formula  symmetry  system  theory  remark  result
PdAl  P213  off-center C on Pd's site  r2SCAN + defect scattering theory  not checked against measurements  residual resistivity per atomic percent in the dilute limit 56.7 μΩ cm per at.%
PtSi  Pnma  interstitial Cl  PBEsol + defect scattering theory  not checked against measurements; the crystal distorts easily, so it may depend on the cell; a host atom left its site as it relaxed  Δρ_0,avg/c in the dilute limit 48.8 μΩ cm per at.%; a-axis residual resistivity per atomic percent in the dilute limit 54.3 μΩ cm per at.%; residual resistivity increase per at.% of defects along [010], dilute limit 40.2 μΩ cm per at.%; Δρ_0,c per at.% in the dilute limit 51.8 μΩ cm per at.%